Computed values

amorphous InZnO_x (In/Zn = 2/1), In atom (bonded to 6 O; 3.75 Å from the defect) at an O vacancy holding one H (charge +1; as H on metal; the missing O was bonded to 2 In and 1 Zn; nearest metals Zn at 1.8 Å, In at 2.1 Å, In at 2.6 Å, In at 3.7 Å and Zn at 3.8 Å) by r²SCAN (remark: such values missed their lab check, which had only other elements; a learned potential made the glass; includes a lasting rearrangement of the glass; the sign means little, as η is near 1) -> ¹¹⁵In NMR quadrupolar coupling parameter C_Q 307 MHz, asymmetry η_Q of the quadrupole coupling tensor 0.95
amorphous InZnO_x (In/Zn = 5/1), In atom (bonded to 5 O at 2.04 to 2.18 Å), defect-free, melt-quenched sample 6 by LAK on r²SCAN geometries (remark: such values missed their lab check, which had only other elements; a learned potential made the glass) -> ¹¹⁵In NMR quadrupolar coupling parameter C_Q -224 MHz
amorphous In-Ga-Zn oxide (In:Ga:Zn = 3:1:1), In atom (bonded to 5 O; 3.48 Å from the defect) at an O vacancy holding one H (charge +1; as H on metal; the missing O was bonded to 1 In and 2 Ga; nearest metals Ga at 1.9 Å, Ga at 2.2 Å, In at 2.8 Å, In at 3.4 Å and In at 3.5 Å) by HSE06 on r²SCAN geometries (remark: such values missed their lab check, which had only other elements; a learned potential made the glass) -> ¹¹⁵In NMR quadrupolar coupling parameter C_Q 181 MHz